{"formula": "Cs₂NiP₂S₆", "sg": "P2₁/c", "case": "point defect Rb_Cs, site fraction 1/8", "xc": "PBEsol+DMFT", "largest screened d-shell local moment in the paramagnetic phase [μB]": 1.819, "largest instantaneous d-shell magnetic moment [μB]": 1.880}
{"formula": "GaNbO4", "sg": "P2/c", "case": "(010) surface, 5.6 Å film", "xc": "HSE06 hybrid DFT", "remark": "doubtful: the cells may differ in a second way, such as a distortion that only some of them made, so their differences needn't come from the stated change", "conduction band minimum below the vacuum level [eV]": 3.22}
{"formula": "chalcopyrite ZnSnAs₂", "case": "point defect Zr_Sn, site fraction 1/8", "xc": "DFT-LDA", "remark": "doubtful: it includes the strain energy of another functional's geometry", "energy of substitution [eV]": -0.31}
{"formula": "Zr3Ti5N8", "sg": "R-3m", "xc": "PET-OMAD-S (machine-learned potential)", "G_VRH [GPa]": 140.6, "polycrystalline Young's modulus (Hill) [GPa]": 355.1, "C11 [GPa]": 420.3, "C12 [GPa]": 132.0, "C13 [GPa]": 188.8, "C33 [GPa]": 382.3}
{"formula": "CdI₂", "sg": "P3̄m1", "case": "point defect Te_I (site 2 of 5), site fraction 1/30", "xc": "r2SCAN+D3(BJ)", "lattice parameter along the a axis [Å]": 4.270, "c-axis length [Å]": 34.40, "average nearest-neighbor distance at the 3-coordinate dopant site [Å]": 2.883, "ΔV/V (per-atom volumes) [%]": 0.039}
{"formula": "Rh₃CoRu₄", "sg": "P2/m", "xc": "r2SCAN meta-GGA", "density [g/cm^3]": 11.98, "avg. NN distance rNN [Å]": 2.643, "lattice parameter along the a axis [Å]": 4.612, "lattice constant b [Å]": 2.668, "c-axis length [Å]": 8.838, "lattice angle β of the conventional cell [degrees]": 100.2}
{"formula": "Ti₂Ag", "sg": "I4/mmm", "xc": "HSEsol", "DOS within ~0.4 eV of EF [states/eV per atom]": 0.431}
{"formula": "Mg4Pt5Al", "sg": "P4/mmm", "case": "Zn substituting for Al, 1 in 4", "xc": "BEEF-vdW", "DOS within ~0.4 eV of EF [states/eV per atom]": 0.249}
{"formula": "ordered AlP₀.₂₅As₀.₇₅(112̄0) slab", "sg": "P3m1", "case": "film 4.0 angstroms in thickness", "xc": "HISS", "conduction band minimum below the vacuum level [eV]": 3.45}
{"formula": "Co₂ZnSn₄(101̄1) slab", "sg": "R3̄m", "case": "film 10.8 angstroms in thickness", "xc": "r2SCAN meta-GGA", "avg. NN distance rNN [Å]": 2.540, "extent of the slab's atomic coordinates along the surface normal [Å]": 9.685, "minimum nearest-neighbour distance [Å]": 2.458}
{"formula": "ZrNbIr10", "sg": "C2/m", "xc": "BLYP", "atomic volume [Å³/atom]": 15.9}
{"formula": "Mg₃Zn₃Se₄Te₂", "sg": "P3m1", "case": "point defect As_Te (site 1 of 2), site fraction 1/6", "xc": "GAM", "remark": "doubtful", "total spin moment per cell [μB]": 0.361, "largest atomic spin magnetic moment [μB]": 0.066}
{"formula": "SrMgPdZn", "sg": "R3m", "case": "neutral Pd-on-Mg antisite, 32-atom cell, from the pure elements", "xc": "PET-OMAD-S (machine-learned potential)", "formation enthalpy [eV]": -0.39}
{"formula": "ordered Mo₀.₅W₀.₅O₃", "sg": "P4mm", "case": "substitutional vanadium impurity at the W site, site fraction 1/4", "xc": "LAK", "remark": "doubtful", "total spin moment per cell [μB]": 0.111, "largest atomic spin magnetic moment [μB]": 0.014}
{"formula": "Fe14CoPt", "sg": "Pm-3m", "case": "neutral Co-on-Fe antisite (site 1 of 3), 32-atom cell, from the pure elements", "xc": "DFT (PBEsol)", "formation enthalpy [eV]": -0.07}
{"formula": "TaNbSi₃C₅", "sg": "P3m1", "xc": "HSE06 hybrid DFT", "DOS within ~0.4 eV of EF [states/eV per atom]": 0.241}
{"formula": "ordered Li₂Zn₀.₅Cd₀.₅GeS₄", "sg": "Amm2", "xc": "r2SCAN meta-GGA", "remark": "doubtful", "directionally averaged hole effective mass (harmonic mean) [mₑ]": 0.860}
{"formula": "YZn2Ga", "sg": "P63/mmc", "case": "(10-10) surface, 7.4 Å film", "xc": "r2SCAN+D3(BJ)-ATM", "E_vac − EF [eV]": 3.00}
{"formula": "Pd₃Au₃Cu₂(100) slab", "sg": "Immm", "case": "film 5.9 angstroms in thickness", "xc": "vdW-DF3-opt2", "remark": "doubtful: it includes the strain energy of another functional's geometry", "surface energy γ [J/m^2]": 1.73}
{"formula": "BaPtZn", "sg": "P6₃/mmc", "case": "point defect Al_Zn, site fraction 1/12", "xc": "r2SCAN meta-GGA", "DOS within ~0.4 eV of EF [states/eV per atom]": 0.451}
{"formula": "ZrRh₅Al₄", "sg": "P4/mmm", "xc": "SevenNet-0 (machine-learned potential)", "atomic volume [Å³/atom]": 14.3}
{"formula": "MnCoSe₂", "sg": "P4̄m2", "case": "freestanding sheet, 3L", "xc": "rVV10", "remark": "doubtful", "calculated Eg [eV]": 0.00}
{"formula": "Mg₂Sc₃Ag", "sg": "P4/mmm", "xc": "r2SCAN meta-GGA", "compression modulus [GPa]": 60}
{"formula": "1T'-WTe₂", "sg": "P2₁/m", "xc": "r2SCAN+D3(BJ)", "average layer-to-layer distance [Å]": 7.129}
{"formula": "Ga4N3As", "sg": "Pmn21", "case": "neutral N vacancy (site 2 of 3), 32-atom cell, from the pure elements", "xc": "r2SCAN meta-GGA", "formation enthalpy [eV]": 3.16}
{"formula": "Ga₄Al₂N₃P₃", "sg": "P2", "case": "point defect Zn_Al (site 1 of 2), site fraction 1/8", "xc": "r2SCAN-L", "remark": "doubtful: it includes the strain energy of another functional's geometry", "energy of substitution [eV]": 1.74}
{"formula": "AgAl7", "sg": "R-3m", "case": "neutral H interstitial, 32-atom cell", "xc": "r2SCAN meta-GGA", "largest atomic shift in the host crystal [Å]": 0.142}
{"formula": "ordered Cd₀.₇₅Zn₀.₂₅S₀.₂₅Te₀.₅Se₀.₂₅", "sg": "Pm", "xc": "vdW-DF-cx", "remark": "doubtful: it includes the strain energy of another functional's geometry", "ΔEf [eV atom⁻¹]": -0.41}
{"formula": "NbTi3O8", "sg": "C2/m", "case": "neutral O interstitial, 36-atom cell, from the pure elements", "xc": "HSE06 hybrid DFT", "remark": "doubtful: it includes the strain energy of another functional's geometry", "formation enthalpy [eV]": -1.29}
{"formula": "BaMoF₆(112̄0) slab", "sg": "R3̄m", "case": "film 11.2 angstroms in thickness", "xc": "HISS", "ionization energy [eV]": 7.68}
{"formula": "Y₃Au₂Ag₃", "sg": "P31m", "case": "point defect Cᵢ⁰, pure-element reservoirs, 24-atom supercell", "xc": "r2SCAN+SOC", "remark": "doubtful: it includes the strain energy of another functional's geometry", "formation enthalpy [eV]": 1.74}
{"formula": "ordered In₀.₅Al₀.₅Sb(100) slab", "sg": "P4̄m2", "case": "film 11.2 angstroms in thickness", "xc": "HSE06 hybrid DFT", "calculated direct band gap [eV]": 1.448}